First-principles data

Compound; Space group; System; Functional; Remark; Result
an extra Mo atom in amorphous HfAl2O5; -; charge +5, Fermi level at mid-gap, mean over cells' lowest sites; r²SCAN+rVV10 on r²SCAN geometries; "not checked against measurements; a learned potential made the glass"; "solution energy (against bulk Mo) 3.24 eV; solution energy (against a free Mo atom) -2.74 eV"
a-SiO2 (4.1 OH/nm²); -; "reaction MoOF4 → MoOF3* + F* at a full inhibitor layer of bis(dimethylamino)dimethylsilane (bound by SiMe2(NMe2)2 + H* → SiC4H12N* + C2H7N; 2.1 per nm²), 1.45 nm² periodic slab model"; rev-vdW-DF2//r²SCAN+rVV10; "not checked against measurements; a product has no bond to the surface, and might desorb; one patch of a glass that a learned potential made; the slab has a lower form"; reaction energy (from the separated reactants to the adsorbed products) -0.55 eV
zinc-blende AlSb; -; Sn dopant on a Sb site, net charge -1 per defect, number density 1 x 10^20/cm^3, scattering by free charge carriers excluded; r²SCAN + T-matrix and Boltzmann transport; "this method missed its lab check on dopants that give free carriers; the defect's scattering is probably a little low; the change in the bonds probably reaches beyond the atoms calculated"; "mean phonon-defect scattering rate from the force-constant change alone (0.5 THz) 0.0045 ns⁻¹; mean phonon-defect scattering rate from the force-constant change alone (1 THz) 0.083 ns⁻¹; mean phonon-defect scattering rate from the force-constant change alone (1.5 THz) 1.5 ns⁻¹; mean phonon-defect scattering rate from the force-constant change alone (2 THz) 13 ns⁻¹; mean phonon-defect scattering rate from the force-constant change alone (3 THz) 12 ns⁻¹"
O-deficient site (V_O) with 2 H added, close to the a-HfO2/a-In2O3 interface; -; at a depth of 5.4 Å in amorphous HfO2 from interface 1; HISS; "one site in one model; a nearby site is lower; a lower state of another sort isn't counted; a lower structure may be missing; the passivant doesn't stay bonded at the defect; not checked against measurements"; "binding energy (positive if bound) relative to 2 free H atoms (Fermi level at the VBM of amorphous In2O3) 11.54 eV; binding energy (positive if bound) relative to 2 free H atoms (Fermi level at mid-gap of amorphous In2O3) 8.58 eV; binding energy (positive if bound) relative to 2 free H atoms (Fermi level at the CBM of amorphous In2O3) 5.62 eV"
amorphous In-Ga-Zn-O (In:Ga:Zn = 2:3:1); -; "Ga atom (bonded to 4 O; 3.53 Å from the defect) at an O vacancy holding one H (charge +1; as H on metal; the missing O was bonded to 1 In and 2 Ga; nearest metals Ga at 2.0 Å, In at 2.0 Å, Ga at 2.4 Å, Ga at 3.5 Å and Zn at 3.5 Å)"; HSE06 on r²SCAN geometries; "such values missed their lab check; a learned potential made the glass"; quadrupole coupling C_Q of ⁷¹Ga 9.7 MHz
third transition state in the aqueous cleavage of the Si-N bond of Si(OSiH3)2(NH2)-NHSiH3 (a cluster model of silicon oxynitride) by water (helped by H3PO4); -; "3 further explicit waters, etchant at 1 mol/L, associative path; at this point: Si-O forms"; ωB97M-V/SMD//B3LYP-D4; -; "Si-N Wiberg bond order (bond to the leaving group) 0.47; intrinsic atomic orbital charge on the central Si 1.83 e; intrinsic atomic orbital charge on the leaving N -0.93 e; Si-O Wiberg bond order (forming bond) 0.11"
diamond-cubic Ge; Fd-3m; Al on Ge's site next to N on Ge's site, at the measured lattice, charge 0, atom: N with 1 Al at 2.01 Å and 3 Ge at 2.11 to 2.12 Å, part of the defect; DFT-r2SCAN; -; Bader charge of N (ground state) -1.56 e
Sr-doped polar orthorhombic ZrO2 (Pca2₁) with Sr on 6.25% of cation sites and charge-compensating vacancies on 3.12% of O sites; -; (001) film, ε_xx = ε_yy = -2%, single SQS cell (Zr30Sr2O62); DFT (LDA); not checked against measurements; "lattice constant a 5.129 Å; lattice constant b 4.921 Å; lattice constant c 5.156 Å"
the gas-phase reaction NbCl5(NHMe2) → NbCl5 + HNMe2; -; -; a collision-limit estimate on r²SCAN-D4//PBE0-D3(BJ); not checked against measurements; "log10 of an upper bound on the high-pressure rate constant in s⁻¹ (200 °C) 6.7; log10 of an upper bound on the high-pressure rate constant in s⁻¹ (300 °C) 8.7; log10 of an upper bound on the high-pressure rate constant in s⁻¹ (400 °C) 10.2"
amorphous In-Ga-Zn-O (In:Ga:Zn = 2:1:3); -; "13 O atoms (those within 4 Å of the defect) at an O vacancy holding one H (charge -1; as H on metal; the missing O was bonded to 1 In, 1 Ga and 2 Zn; nearest metals In at 1.9 Å, Ga at 1.9 Å, Zn at 2.4 Å, Zn at 2.4 Å and Zn at 3.4 Å)"; DFT-r2SCAN; "not checked against measurements; a learned potential made the glass; it may ionize in a larger cell; metals trap two of the electrons, and in HSE06 such forms are almost never as stable as charge +1; without the cell's charged background, about 0.2 eV higher per unit of positive charge"; mean initial-state O 1s binding-energy shift (relative to the same atoms without the defect) -0.10 eV
gas-phase reaction CoCp(CO) + B(OH)(OSiH3)2 → CoH(OB(OSiH3)2)Cp(CO); -; "second reactant: a molecular model of boron's hydroxyl; surface modeled: silica"; ωB97X-D3(BJ); -; Hirshfeld charge on the Co in the product 0.14 e
SiMe2(NMe2)2 adsorbed on hydroxylated wurtzite ZnO(10-10), with 3.0 terminal OH, 3.0 bridging OH and 3.0 H2O per nm²; -; molecular adsorbate, areal density 0.75 nm⁻²; RPBE-D3//r²SCAN+rVV10; not checked against measurements; adsorption energy (negative if bound) -0.75 eV
dissociation of adsorbed N2 into 2 adsorbed N atoms on Ru(10-11); -; -; rev-vdW-DF2; -; "N-N distance in the transition state (breaking bond) 1.83 Å; magnitude of the transition state's imaginary frequency (rigid slab) 573 cm-1; net Bader charge on the adsorbate in the transition state -1.25 e; zero-point correction to the forward barrier -0.05 eV"
reaction Co(iPr-dad)* → Co(CH3CH(CH3)NCHCNCH(CH3)CH3)* + H* on Co/Si-terminated CoSi(100); -; iPr-dad: 1,4-diisopropyl-1,4-diazabutadiene; harmonic transition-state theory on r²SCAN+rVV10//rev-vdW-DF2; "the same calculation in rev-vdW-DF2 missed its lab check on barriers; the energy of spin polarization is rev-vdW-DF2's; the program warned about an electronic state; the slab's lower magnetic state isn't used"; "log10 of the forward rate constant in s⁻¹ (200 °C) 9.1; log10 of the forward rate constant in s⁻¹ (300 °C) 10.0; log10 of the forward rate constant in s⁻¹ (400 °C) 10.6; log10 of the backward rate constant in s⁻¹ (300 °C, per site at unit coverages) 7.2"
bare tungsten(110); -; "(cyclopentadienyl)tris(dimethylamido)hafnium adsorbed on a full inhibitor layer of 1,2,4-triazole (bound by triazole → C2H3N3*; 2.7 per nm²), 1.48 nm² periodic slab model"; optB88-vdW//r²SCAN+rVV10; not checked against measurements; molecular adsorption energy (negative if bound) -1.37 eV
dissociation of adsorbed SiClI into SiCl* and I* on Si-terminated C54 TiSi2(111); -; -; optB88-vdW//rev-vdW-DF2; not checked against measurements; reaction energy (each species adsorbed separately) -0.03 eV
an adlayer of SiH on Si-terminated NiSi2(111); -; 1.15 nm² cell; optB88-vdW//rev-vdW-DF2; "not checked against measurements; the surface itself rearranges"; mean formation energy per adsorbate (7.8 per nm², against SiH4(g) and H2(g)) -0.31 eV
interstitial hydrogen near the 4H-SiC(0001)/Al2O3 interface; -; 4.9 Å into the amorphous Al2O3 from interface 1, the Si face, (0001), of 4H-SiC against Al2O3, bonded to 1 O at charge +1, bonded to 2 Al at charge -1, Fermi level at the VBM of 4H-SiC, against H2 molecules; DFT-r2SCAN; "one site in one model; not checked against measurements"; "formation energy (charge +1) -0.46 eV; formation energy (charge 0) 2.53 eV"
bare molybdenum(110); -; "reaction Mo(PhEt)2 → C16H19Mo* + H* (by C-H scission; Mo(PhEt)2 = bis(ethylbenzene)molybdenum) at a full inhibitor layer of (dimethylamino)trimethylsilane (bound by SiMe3(NMe2) → SiC5H14N* + ½ H2; 2.0 per nm²), less one molecule per cell,, 1.54 nm² periodic slab model"; r²SCAN+rVV10; -; "Bader charge of the reacting Mo atom at the transition state 0.30 e; Bader charge of the reacting C atom at the transition state -0.39 e; Bader charge of the reacting H atom at the transition state -0.17 e"
GaInZnO4; R3m; B dopant on an In site, ordered structure, neutral defect, B relaxed off-site, resembling an interstitial–vacancy pair, defect concentration 1×10²⁰ cm⁻³, directionally averaged; r²SCAN + T-matrix and Boltzmann transport; "this method missed its lab check; the real, disordered material conducts heat much less well"; "lattice thermal conductivity at 300 K (free paths limited by boundaries to 20 nm) 4.50 W/(m K); lattice thermal conductivity at 300 K (free paths limited by boundaries to 100 nm) 7.19 W/(m K); lattice thermal conductivity at 300 K (free paths limited by boundaries to 1000 nm) 11.7 W/(m K)"
ReAl6; Cmcm; native Al interstitial; RPBE + dilute-defect thermodynamics; "not checked against measurements; a host atom left its site as it relaxed"; effective formation energy at low temperature (stoichiometric crystal) 1.32 eV
sinoite (Si2ON2); -; B dopant on an O site; DFT-HSE06; the host's gap may be too narrow; "transition level above valence band (+3/+1) 0.95 eV; transition level below conduction band (+3/+1) 5.65 eV; transition level above valence band (+1/0) 2.52 eV; transition level below conduction band (+1/0) 4.07 eV; transition level above valence band (0/-1) 3.68 eV; transition level below conduction band (0/-1) 2.92 eV"
interstitial H near the interfaces of Hf0.5Zr0.5O2 on an interfacial SiO2 layer on Si(001); -; 6.5 Å deep in the Si from interface 1, upper Si(001) surface facing SiO2, bonds to 2 Si at charge +1 vs. 1 Si at charge -1; DFT-HSE06; "one site in one model; a metastable level; this method missed its lab check; includes rebonding"; "vertical level above valence band of Si (charge -1 to 0) 0.32 eV; relaxation energy after the vertical transition (charge -1 to 0) 0.36 eV; mass-weighted displacement ΔQ between the charge states (0/-1) 5.0 amu^½ Å"
dissociation of Mo(HF)(NH)F5* into Mo(NH)F5* and HF* on Mo/N-terminated β-Mo2N(001); -; -; harmonic transition-state theory on r²SCAN+rVV10//rev-vdW-DF2; "the same calculation in rev-vdW-DF2 missed its lab check on barriers; a bond is so stretched that an adsorbate may be little more than its pieces; may include the slab's own magnetism; only an estimate, as no saddle converged"; "log10 of the forward rate constant in s⁻¹ (200 °C) 11.4; log10 of the forward rate constant in s⁻¹ (300 °C) 11.5; log10 of the forward rate constant in s⁻¹ (400 °C) 11.7"
cubic zinc-blende Al0.67Sc0.33N with 8.33% of the cations substituted by Mg and 8.33% by Ti; -; fully relaxed, single Al24Sc16Ti4Mg4N48 SQS; DFT-r2SCAN; not checked against measurements; energy relative to the wurtzite phase 118.6 meV per formula unit
amorphous In-Zn-O with In:Zn = 1:2; -; "O atom (bonded to 1 In and 3 Zn; 3.14 Å from the defect) at an O vacancy (charge 0; the missing O was bonded to 2 In and 2 Zn; nearest metals In at 1.5 Å, Zn at 1.9 Å, In at 2.6 Å, Zn at 3.0 Å and Zn at 3.0 Å)"; DFT-r2SCAN; "such values missed their lab check; a learned potential made the glass"; "quadrupole coupling C_Q of ¹⁷O -2.03 MHz; field-gradient asymmetry η 0.16"
gaseous SF2; -; name: sulfur difluoride; ωB97M-V//ωB97X-D3(BJ); -; "S 3p share of the extra electron's orbital in the relaxed anion 81 %; F 2p share of the extra electron's orbital in the relaxed anion 18 %; root-mean-square radius of the extra electron's orbital in the relaxed anion 1.4 Å"
α-Co; -; interstitial F, minimum-energy geometry along the jump path; DFT-PBEsol; "a rival form or path lies close; the same calculation in RPBE missed its lab check"; relaxation volume 14.3 Å³
Ir(111)-(2×2) with 0.25 ML of O in fcc sites; -; "C atom (bonded to 3 H and N; C-N 1.45 Å; one of 4 alike) of intact adsorbed HfCp(NMe2)3, adsorbed at an areal density of 0.98/nm²"; RPBE ΔSCF on r²SCAN+rVV10 geometries; "its lab check passed, but had no case like this; the hole is probably overscreened in this small cell; a charge-transfer final state, so the main line may lie higher"; core-level C 1s binding energy (from the Fermi level, calibrated to one measured line) 285.43 eV
wurtzite-type GaN with magnesium substituted on 25% and zirconium on 25% of the cation sites; -; single-domain, fully relaxed Ga24Mg12Zr12N48 supercell, one special quasi-random structure; DFT (LDA); not checked against measurements; "elastic constant C11 252 GPa; elastic constant C12 134 GPa; elastic constant C13 121 GPa; elastic constant C33 162 GPa; elastic constant C44 73 GPa"
Cu/Cu(111), single adatom at a B-type step with alternating Cu and Mn edge atoms; -; -; transition-state theory on PBEsol; "the same calculation in r2SCAN+rVV10 missed its lab check on barriers; the added element's arrangement is assumed"; rate per path of hopping on the terrace (25 °C) 6e+10 s⁻¹
monoclinic HfO2; P21/c; Tc dopant on a Hf site, net magnetization 0 μB (q = -3), 1 μB (q = -4), metastable geometry for q = -3; HISS; "one charge is never the lowest (negative U); a lower electronic state was found; this method missed its lab check"; "transition level above valence band (-3/-4) 4.63 eV; transition level below conduction band (-3/-4) 1.94 eV"